{"formula": "gas-phase electron-impact dissociative ionization e + P(NH2)3 → P(NH2)2⁺ + NH2 + 2e", "xc": "ωB97M-V//ωB97X-D3(BJ)", "remark": "not checked against measurements", "thermochemical threshold energy at 0 K [eV]": 9.46}
{"formula": "reaction Mn(CO)4(g) + e⁻ → Mn(CO)3(g) + CO⁺(g) + 2e⁻", "xc": "ωB97M-V//ωB97X-D3(BJ)", "remark": "not checked against measurements; the double hybrid and the other functionals disagree; a ground state's spin is unsure", "thermochemical threshold energy at 0 K [eV]": 15.25}
{"formula": "dissociative electron capture by gaseous LaBr2(NH2) to form the LaBr2⁻ anion and neutral NH2", "xc": "r2SCAN-D4//ωB97X-D3(BJ)", "remark": "not checked against measurements", "thermochemical threshold energy at 0 K [eV]": 2.74}
{"formula": "process GeH2Cl(g) + e⁻ → GeH2(g) + Cl⁺(g) + 2e⁻", "xc": "CCSD(T)//ωB97X-D3(BJ)", "remark": "not checked against measurements", "thermochemical threshold energy at 0 K [eV]": 15.86}